At the r2SCAN meta-GGA level, Ag5Cl2PS4 [#38] shows a net magnetic moment of 0.00 μB per atom. According to HSE06 hybrid DFT, Na2O2 [P-62m] has a net magnetic moment of 0.00 μB per atom. According to r2SCAN meta-GGA, Eu2S4Si [#11] (remark: the magnetic order is undecided) has a net magnetic moment of 2.00 μB per atom. According to r2SCAN meta-GGA, KO6Pt2 [#162] has a net magnetic moment of 0.33 μB per atom. According to r2SCAN+rVV10, beta-CeOPZn has a net magnetic moment of 0.00 μB per atom. According to DFT (PBE), TiCoGa [Pnma] has a net magnetic moment of 0.00 μB per atom. At the r2SCAN meta-GGA level, Be2GdSi2 [#139] shows a net magnetic moment of 0.00 μB per atom. At the r2SCAN+U level, Rb2CoMnO4 [I-4] shows a net magnetic moment of 0.00 μB per atom. At the r2SCAN meta-GGA level, K4O7P2 [#162] shows a net magnetic moment of 0.00 μB per atom. According to r2SCAN meta-GGA, Fe2Ga2N5Si [#5] has a net magnetic moment of 0.00 μB per atom. At the r2SCAN+rVV10 level, Os2Sb3AsTe2 [P-1] shows a net magnetic moment of 0.00 μB per atom. According to DFT (PBE), K2P2Pd [#71] has a net magnetic moment of 0.00 μB per atom. According to r2SCAN+rVV10, KP2S6Sb [#4] has a net magnetic moment of 0.00 μB per atom. According to r2SCAN+rVV10, C4PdRb2 [#164] has a net magnetic moment of 0.00 μB per atom. At the r2SCAN meta-GGA level, KVBr3 [Pnma] shows a net magnetic moment of 0.00 μB per atom. According to r2SCAN meta-GGA, CsPrPt2 [#166] (remark: 4f moments left out) has a net magnetic moment of 0.00 μB per atom.